Calculated properties

MoF4 in P42/mnm; r2SCAN+U+rVV10; electron density of states mass: 35 m_e; effective density of conduction states at 300 K: 5.2e+21 per cm³; distance to the next conduction band of its spin: 0.00 eV; hole density of states mass: 28 m_e; effective density of valence states at 300 K: 3.8e+21 per cm³; distance to the next valence band of its spin: 0.00 eV
C10H12AgN5O3 in C2/c; r2SCAN+rVV10; electron density of states mass: 14 m_e; effective density of conduction states at 300 K: 1.3e+21 per cm³; distance to the next conduction band: 0.00 eV; hole mass: 8.3 m_e; hole density of states mass: 8.5 m_e; effective density of valence states at 300 K: 6.2e+20 per cm³